Formula & Symmetry & System & Functional & Result & observed \\
\hline
GeSiTe3 & P21/c & - & r2SCAN meta-GGA & mass per unit volume 4.41 g cm⁻³; energy relative to the most stable decomposition products 60 meV per atom; cohesive energy 3.10 eV per atom & - \\
LiGe2VO6 & C2/c & - & r²SCAN+U & mass per unit volume 4.37 g cm⁻³; energy relative to the most stable decomposition products 13 meV per atom & - \\
Sn$_{16}$MgCu$_{12}$Ca$_{3}$O$_{48}$ & Fmm2 & - & HSE06 hybrid DFT & mass per unit volume 6.62 g cm⁻³; energy relative to the most stable decomposition products 38 meV per atom & - \\
TmMn$_{2}$O$_{6}$ (thulium manganese oxide) & P-31m & - & r²SCAN+U & mass per unit volume 6.30 g cm⁻³; energy relative to the most stable decomposition products 87 meV per atom; density of states at the Fermi level 0.72 per eV per atom & - \\
SrGeO3 & P212121 & - & r2SCAN meta-GGA & mass per unit volume 4.61 g cm⁻³; energy relative to the most stable decomposition products 38 meV per atom; cohesive energy 5.32 eV per atom & SrGeO3 (triclinic, P-1): density 4.47 g/cm³ (direct density measurement) \\
LuYO$_{4}$ & Cm & - & r2SCAN meta-GGA & mass per unit volume 7.26 g cm⁻³; energy relative to the most stable decomposition products 17 meV per atom; cohesive energy 6.51 eV per atom & - \\
Ca$_{3}$Os$_{4}$Si$_{4}$ (calcium osmium silicide) & I-43m & - & r2SCAN meta-GGA & mass per unit volume 8.01 g cm⁻³; energy relative to the most stable decomposition products 17 meV per atom; cohesive energy 5.76 eV per atom; density of states at the Fermi level 0.57 per eV per atom & - \\
ScV$_{2}$O$_{6}$ (scandium vanadium oxide) & C2/m & - & r²SCAN+U & mass per unit volume 4.14 g cm⁻³; energy relative to the most stable decomposition products 74 meV per atom & - \\
SmGaTe$_{2}$ (samarium gallium telluride) & R-3m & - & HSE06+D3 & mass per unit volume 6.59 g cm⁻³; energy relative to the most stable decomposition products 127 meV per atom & - \\
Tl$_{2}$Hg$_{3}$Se$_{4}$ (thallium mercury selenide) & C2/c & - & r²SCAN+rVV10 & mass per unit volume 8.83 g cm⁻³; energy relative to the most stable decomposition products -22 meV per atom; cohesive energy 2.30 eV per atom & - \\
Ba5Nb2O9(O2) & C2/c & - & r²SCAN+rVV10 & mass per unit volume 6.07 g cm⁻³; energy relative to the most stable decomposition products -8 meV per atom; cohesive energy 6.15 eV per atom & - \\
ilmenite SnCdO$_{3}$ & - & - & r2SCAN meta-GGA & mass per unit volume 7.12 g cm⁻³; energy relative to the most stable decomposition products 0 meV per atom; cohesive energy 4.18 eV per atom & SnCdO3 (perovskite type, Pnma): density 7.615 g/cm³ (X-ray cell volume) \\
ScCrB$_{4}$ (scandium chromium boride) & Pbam & - & r2SCAN meta-GGA & mass per unit volume 4.32 g cm⁻³; energy relative to the most stable decomposition products -56 meV per atom; cohesive energy 6.12 eV per atom; density of states at the Fermi level 0.04 per eV per atom & - \\
Zr$_{3}$Pd$_{3}$Al$_{2}$ intermetallic & P6$_{3}$/mcm & - & r2SCAN meta-GGA & mass per unit volume 7.52 g cm⁻³; energy relative to the most stable decomposition products 28 meV per atom; cohesive energy 5.31 eV per atom; density of states at the Fermi level 0.68 per eV per atom & - \\
CrRh3 & Pm-3m & - & r2SCAN meta-GGA & mass per unit volume 11.05 g cm⁻³; energy relative to the most stable decomposition products -27 meV per atom; cohesive energy 5.11 eV per atom; density of states at the Fermi level 0.95 per eV per atom & - \\
Sr$_{3}$Cu$_{8}$Sn$_{4}$ intermetallic & P6$_{3}$mc & - & r2SCAN meta-GGA & mass per unit volume 7.03 g cm⁻³; energy relative to the most stable decomposition products 54 meV per atom; cohesive energy 3.59 eV per atom; density of states at the Fermi level 0.36 per eV per atom & - \\
Bi$_{3}$AsTe$_{6}$ & R3m & - & r²SCAN+rVV10 & mass per unit volume 7.30 g cm⁻³; energy relative to the most stable decomposition products 22 meV per atom; cohesive energy 2.73 eV per atom & - \\
Pd72GeSi23 & P1 & - & r2SCAN meta-GGA & mass per unit volume 9.97 g cm⁻³; energy relative to the most stable decomposition products 0 meV per atom; cohesive energy 4.83 eV per atom; density of states at the Fermi level 0.21 per eV per atom & - \\
InSbS$_{4}$ & P2/m & - & optB86b-vdW & mass per unit volume 4.41 g cm⁻³; energy relative to the most stable decomposition products 92 meV per atom & - \\
Cd5TeSe4 & R3m & - & r2SCAN meta-GGA & mass per unit volume 5.57 g cm⁻³; energy relative to the most stable decomposition products 12 meV per atom; cohesive energy 2.49 eV per atom & - \\
YTaC$_{2}$ (yttrium tantalum carbide) & R-3m & - & r2SCAN meta-GGA & mass per unit volume 9.27 g cm⁻³; energy relative to the most stable decomposition products -13 meV per atom; cohesive energy 7.46 eV per atom; density of states at the Fermi level 0.14 per eV per atom & - \\
Mg$_{5}$Rh$_{2}$ intermetallic & P6$_{3}$/mmc & - & r2SCAN meta-GGA & mass per unit volume 4.29 g cm⁻³; energy relative to the most stable decomposition products 10 meV per atom; cohesive energy 3.15 eV per atom; density of states at the Fermi level 0.34 per eV per atom & - \\
Sc$_{3}$InS$_{6}$ (scandium indium sulfide) & C2/c & - & r2SCAN meta-GGA & mass per unit volume 3.37 g cm⁻³; cohesive energy 5.02 eV per atom & - \\
Al$_{2}$MgSiN$_{4}$ & I-42m & - & r2SCAN meta-GGA & mass per unit volume 3.22 g cm⁻³; energy relative to the most stable decomposition products 42 meV per atom; cohesive energy 5.55 eV per atom & - \\
AgZn3InS5 & C2221 & - & r2SCAN meta-GGA & mass per unit volume 4.49 g cm⁻³; energy relative to the most stable decomposition products 19 meV per atom; cohesive energy 3.25 eV per atom & - \\
Rb$_{2}$PdBr$_{6}$O$_{18}$ & R-3 & - & r2SCAN meta-GGA & mass per unit volume 4.01 g cm⁻³; energy relative to the most stable decomposition products 253 meV per atom; cohesive energy 2.55 eV per atom & - \\
Y$_{4}$N$_{2}$Se$_{2}$S & C2/m & - & r2SCAN meta-GGA & mass per unit volume 4.75 g cm⁻³; energy relative to the most stable decomposition products -13 meV per atom; cohesive energy 5.95 eV per atom & - \\
Rh$_{34}$SiS$_{30}$ & Pm-3m & no spin & r2SCAN meta-GGA & mass per unit volume 7.48 g cm⁻³; cohesive energy 4.82 eV per atom; density of states at the Fermi level 0.434 per eV per atom & - \\
Rb$_{2}$HfSe$_{3}$ (rubidium hafnium selenide) & Cmcm & - & r²SCAN+rVV10 & mass per unit volume 4.84 g cm⁻³; energy relative to the most stable decomposition products -55 meV per atom; cohesive energy 4.31 eV per atom & - \\
HfZr3C2 & R-3m & - & r2SCAN meta-GGA & mass per unit volume 7.66 g cm⁻³; energy relative to the most stable decomposition products 7 meV per atom; cohesive energy 7.20 eV per atom; density of states at the Fermi level 0.30 per eV per atom & - \\
TaMo$_{4}$ intermetallic & I4/mmm & - & r2SCAN meta-GGA & mass per unit volume 11.68 g cm⁻³; energy relative to the most stable decomposition products -2 meV per atom; cohesive energy 6.19 eV per atom; density of states at the Fermi level 0.37 per eV per atom & - \\
HgCu$_{2}$SiSe$_{4}$ & I-42m & - & r²SCAN+rVV10 & mass per unit volume 6.29 g cm⁻³; energy relative to the most stable decomposition products -3 meV per atom; cohesive energy 3.42 eV per atom & HgCu2SiSe4 (wurtz-stannite, Pmn21): density 6.248 g/cm³ (300 K, X-ray) \\